{"formula": "Cd2Mn2SSe3", "sg": "P1", "case": "+2.4% uniaxial strain along [001]", "xc": "PBEsol+DMFT", "maximum long-time d-shell magnetic moment in the paramagnetic phase [Bohr magnetons]": 4.822, "largest unscreened (instantaneous) d-shell local moment [Bohr magnetons]": 4.841}
{"formula": "AuCu2GaS4", "sg": "I-42m, no. 121", "case": "+1% biaxial strain in the (001) plane", "xc": "PBEsol+DMFT", "maximum long-time d-shell magnetic moment in the paramagnetic phase [Bohr magnetons]": 0.019, "largest unscreened (instantaneous) d-shell local moment [Bohr magnetons]": 0.417, "quasiparticle mass enhancement": 1.007}
{"formula": "BaLaFeNbO6", "sg": "I-4", "xc": "PBEsol+DMFT", "maximum long-time d-shell magnetic moment in the paramagnetic phase [Bohr magnetons]": 3.807, "largest unscreened (instantaneous) d-shell local moment [Bohr magnetons]": 3.837}
{"formula": "MnFe8Ni3", "sg": "Pmmm, no. 47", "xc": "PBEsol+DMFT", "maximum long-time d-shell magnetic moment in the paramagnetic phase [Bohr magnetons]": 3.029, "largest unscreened (instantaneous) d-shell local moment [Bohr magnetons]": 3.329}
{"formula": "MgMnCu4Al2", "sg": "P4/mmm, no. 123", "case": "on the lattice of MgMnCu4Zn2", "xc": "PBEsol+DMFT", "maximum long-time d-shell magnetic moment in the paramagnetic phase [Bohr magnetons]": 3.317, "largest unscreened (instantaneous) d-shell local moment [Bohr magnetons]": 3.498}
{"formula": "Pt3Co2", "sg": "Cmmm", "xc": "PBEsol+DMFT", "maximum long-time d-shell magnetic moment in the paramagnetic phase [Bohr magnetons]": 1.351, "largest unscreened (instantaneous) d-shell local moment [Bohr magnetons]": 1.819, "quasiparticle mass enhancement": 2.637}
{"formula": "TaTiNb4Ge4", "sg": "P4/m, no. 83", "xc": "PBEsol+DMFT", "maximum long-time d-shell magnetic moment in the paramagnetic phase [Bohr magnetons]": 0.145, "largest unscreened (instantaneous) d-shell local moment [Bohr magnetons]": 1.721, "quasiparticle mass enhancement": 1.103}
{"formula": "CrRuFe2", "sg": "P4/mmm", "xc": "PBEsol+DMFT", "maximum long-time d-shell magnetic moment in the paramagnetic phase [Bohr magnetons]": 0.692, "largest unscreened (instantaneous) d-shell local moment [Bohr magnetons]": 2.060, "quasiparticle mass enhancement": 1.764}
{"formula": "PdGaCl6", "sg": "P-1", "xc": "PBEsol+DMFT", "maximum long-time d-shell magnetic moment in the paramagnetic phase [Bohr magnetons]": 0.623, "largest unscreened (instantaneous) d-shell local moment [Bohr magnetons]": 1.129}
{"formula": "orthorhombic BaVS3", "xc": "PBEsol+DMFT", "maximum long-time d-shell magnetic moment in the paramagnetic phase [Bohr magnetons]": 0.698, "largest unscreened (instantaneous) d-shell local moment [Bohr magnetons]": 1.824, "quasiparticle mass enhancement": 1.672}
{"formula": "full-Heusler MnRu2Sb", "xc": "PBEsol+DMFT", "maximum long-time d-shell magnetic moment in the paramagnetic phase [Bohr magnetons]": 3.664, "largest unscreened (instantaneous) d-shell local moment [Bohr magnetons]": 3.804}
{"formula": "SrBiFeNbO6", "sg": "R3", "case": "-2.25% biaxial strain in the (0001) plane", "xc": "PBEsol+DMFT", "maximum long-time d-shell magnetic moment in the paramagnetic phase [Bohr magnetons]": 3.808, "largest unscreened (instantaneous) d-shell local moment [Bohr magnetons]": 3.837}
{"formula": "C40 TiSi2", "case": "at 1.5 GPa", "xc": "PBEsol+DMFT", "maximum long-time d-shell magnetic moment in the paramagnetic phase [Bohr magnetons]": 0.052, "largest unscreened (instantaneous) d-shell local moment [Bohr magnetons]": 1.637, "quasiparticle mass enhancement": 1.094}
{"formula": "MnI3", "sg": "P63/mcm, no. 193", "xc": "PBEsol+DMFT", "maximum long-time d-shell magnetic moment in the paramagnetic phase [Bohr magnetons]": 4.355, "largest unscreened (instantaneous) d-shell local moment [Bohr magnetons]": 4.442}
{"formula": "ZrPdAuIn", "sg": "F-43m, no. 216", "xc": "PBEsol+DMFT", "maximum long-time d-shell magnetic moment in the paramagnetic phase [Bohr magnetons]": 0.000, "largest unscreened (instantaneous) d-shell local moment [Bohr magnetons]": 0.716, "quasiparticle mass enhancement": 1.006}
{"formula": "Fe2CoPd3Ni2", "sg": "R3m, no. 160", "xc": "PBEsol+DMFT", "maximum long-time d-shell magnetic moment in the paramagnetic phase [Bohr magnetons]": 2.583, "largest unscreened (instantaneous) d-shell local moment [Bohr magnetons]": 2.803}